{"compound": "CdZnBr4", "system": "sheet", "method": "HSE06", "electron affinity [eV]": 3.12}
{"compound": "K₂Cd₃Te₄", "space_group": "No. 215", "system": "at 1 GPa", "method": "HSE06@PBE", "calculated smallest valence-to-conduction band gap at the same k-point [eV]": 1.550}